Computed values

crystal & symmetry & case & method & remark & result \\
\hline
Mn segregant at the Ti-terminated Ru(0001)/TiN(111) coincidence interface & - & 1 solute per 1.01 nm², 16:13 surface unit cell match, twist angle 13.9°, TiN strain 0.3% and 0.3% & r2SCAN meta-GGA & not checked against measurements; an idealized interface, with no sites tried inside the TiN & E$_{seg}$,min (from a bulk Ru substitutional site, negative if bound) -0.12 eV \\
wurtzite GaN with Mg on 25% of the cation sites and Hf on 25% of the cation sites & - & stress-free, one quasi-random Ga24Mg12Hf12N48 cell, lowest unconstrained path found for polarization reversal in 48 formula units & r2SCAN+rVV10 & - & volume per cation site at the transition state 25.27 Å3; (c/a)_TS 1.530; calculated VBM–CBM gap (at the transition state) 2.04 eV \\
diamond cubic Si & Fd$\bar{3}$m & Sn$_{Si}$–H$_{i}$ center, charge 0, spin 1/2, about C3v symmetry, nucleus: Si with 4 Si at 2.35 to 2.36 Å, 6.02 Å from the atom with the most spin, mean of 3 alike & DD-PBE0 on HSE06 geometries & this charge is never the stable one; sensitive to the k-mesh & net unpaired spin inside the atomic Voronoi polyhedron 0.013 electrons \\
amorphous SiO2 with 4.1 OH per nm² & - & band of the Si-O stretch of O bonded to Mo and Si (mixed with the symmetric Mo-O stretch of O bonded to Mo and Si; one mode per cell) at the reacting site after the step O-H* + O-MoCl4* → (O)2MoCl3* + HCl (earlier: MoCl5 binds at O-H and loses Cl as HCl), 1.5 nm² cell & r2SCAN+rVV10 & one small patch, and a learned potential made the glass; the product may have lower forms & mean length of the bonds involved in the stretch 1.643 angstrom; Cartesian spring constant between the bonded atoms along the internuclear axis 18.8 eV/Å²; contribution of the assigned motion to the band 33 % \\
clean Mo(110) surface & - & Mo atom (in Cl4Mo; bonded to 4 Cl, and to 3 Mo of the surface) of the adsorbed product of the step MoCl5 → MoCl4* + Cl*, surface concentration Γ = 0.89 nm⁻² & RPBE ΔSCF on r2SCAN+rVV10 geometries & its lab check passed, but had no case like this; the product may have lower forms; less sure for a transition metal in a compound & BE(Mo 3d5/2) relative to the Fermi edge with single-line experimental calibration 227.80 eV; molybdenum 3d5/2 core-electron binding energy shift (ΔCEBE) from the same level in the substrate -0.09 eV \\
ScAl & Pm-3m & F trapped at a vacancy of Sc, F next to 2 Al and 3 Sc & r2SCAN+rVV10 on rescaled r2SCAN geometries & not checked against measurements & interstitial F–vacancy binding energy without zero-point correction (positive = attractive) 0.34 eV; vacancy trap binding energy for the fluorine interstitial (attraction positive, r2SCAN ZPVE included) 0.34 eV \\
gas-phase reaction Pt(acac)2 → Pt(acac) + acac & - & acac: acetylacetonate & r2SCAN+rVV10//PBE0-D3(BJ) & not checked against measurements & enthalpy of reaction at 298 K 480.1 kJ/mol \\
reaction Al(C2H5)(Cp)* → Al(C2H5)* + (Cp)* on Al-terminated Al3Ta(110) & - & - & RPBE//rev-vdW-DF2 & this method puts whole depositions too far uphill & reaction energy for separately adsorbed reactants and products -0.12 eV \\
gas-phase ion-pair dissociation e⁻ + ScH$_{3}$ → ScH$_{2}$⁺ + H⁻ + e⁻ & - & - & ωB97M-V//ωB97X-D3(BJ) & not checked against measurements; a ground state's spin is unsure & minimum energy thermochemically required for the reaction at 0 K 8.92 eV \\
gaseous RuMe(CO)⁺ & - & triplet, cation of: carbonyl(methyl)ruthenium & ωB97X-D3(BJ) & - & Hirshfeld atomic charge of Ru 0.78 e; Hirshfeld partial charge on the methyl (Me) ligand 0.09 e; Hirshfeld charge on the CO ligand 0.13 e; Ru Hirshfeld spin population 1.94; methyl Hirshfeld spin population 0.06; Hirshfeld N$_{α}$ − N$_{β}$ for the carbonyl ligand 0.00 \\
amorphous SiO2 on rutile SnO2(101) & - & O atom (bonded to 2 Sn at 1.95 to 1.97 Å with an angle of 134°; 3.1 Å into the rutile SnO2 from the interface) in a stack & HSE06 ΔSCF & atoms' shifts narrowly missed their lab check; one small model of the interface & core-level O 1s binding-energy shift (relative to the mean line inside the rutile SnO2) -1.33 eV \\
gas-phase reaction AlCpMe2 → AlCpMe + Me & - & - & a collision-limit estimate on CCSD(T)//PBE0-D3(BJ) & not checked against measurements & log10 of the upper-bound first-order rate constant (s⁻¹) in the high-pressure limit at 200 °C -17.5; log10 of the upper-bound first-order rate constant (s⁻¹) in the high-pressure limit at 300 °C -11.2; log10 of the upper-bound first-order rate constant (s⁻¹) in the high-pressure limit at 400 °C -6.9 \\
gas-phase ion-pair formation e⁻ + ZrCl2(NMe2) → ZrCl2⁺ + NMe2⁻ + e⁻ & - & - & ωB97M-V//ωB97X-D3(BJ) & not checked against measurements & minimum energy thermochemically required for the reaction at 0 K 10.83 eV \\
GaAs & F$\bar{4}$3m & Fe replacing Ga at the coherent twin interface with (111) twin plane, rotational twin, charge state 0 & r2SCAN (VASP) & - & Bader charge of Fe at the site nearest the fault plane 0.8 e; distance from Fe on the site closest to the fault plane to its nearest As neighbor 2.428 angstrom; off-center displacement of Fe at the site closest to the fault plane 0.01 angstrom; net atomic charge of Fe from Bader analysis, far from the fault 0.8 e; distance from Fe to its nearest As neighbor in the bulk-like region far from the fault 2.427 angstrom; Fe off-site displacement (far from the fault plane) 0.00 angstrom \\
isolated system of one neutral palladium atom and one neutral tungsten atom & - & putative electronic ground state & scalar-relativistic r2SCAN & - & highest occupied one-electron energy level at an internuclear separation of 0.9 Å -4.61 eV; highest occupied one-electron energy level at an internuclear separation of 1 Å -4.54 eV; highest occupied one-electron energy level at an internuclear separation of 1.1 Å -4.37 eV; highest occupied one-electron energy level at an internuclear separation of 1.2 Å -4.28 eV; highest occupied one-electron energy level at an internuclear separation of 1.3 Å -4.02 eV; highest occupied one-electron energy level at an internuclear separation of 1.4 Å -3.32 eV \\
second transition state in the aqueous cleavage of the Si-O bond of SiF3-OGe(OH)3 (a cluster model of SiGe's oxide) by H3PO4 & - & 3 further explicit waters, etchant at 1 mol/L, associative path; at this point: Si-O forms & ωB97M-V/SMD//B3LYP-D4 & - & Wiberg bond index of the Si–O bond to the leaving group 0.69; q$_{IAO}$(central Si) 2.00 e; intrinsic atomic orbital (IAO) charge of the departing oxygen -0.97 e; Wiberg bond order of the Si–O bond being formed 0.05 \\